Calculated properties

- β-Si3N4, vacancy–H complex (Va_N–H_i), N site with 3 Si ligands, mean bond length 1.73 Å, net spin moment 0 μB when the charge is 0 and 1 μB when it is -1, metastable geometry at charge -1: DD-r2SCAN + one-dimensional multiphonon theory with HSE06 coupling (remark: one charge is never the lowest (negative U); such values missed their lab check badly, and real capture can be far faster) electron trapping cross-section at 300 K, direct multiphonon mechanism, trap charge 0 before capture 1.8e-17 cm²
- 3C-SiC [F-43m], Si-site Be, total magnetization (μB): 2 for q = 0, 1 for q = -1: r2SCAN + one-dimensional multiphonon theory with HSE06 coupling (remark: the spin is unsure; the carrier changes its orbital on the way; from an extrapolated curve; near or past the s-wave limit, so it only shows fast capture; such values missed their lab check badly, and real capture can be far faster) hole-capture cross section of the -1 charge state at 300 K, direct multiphonon process 3.4e-13 cm²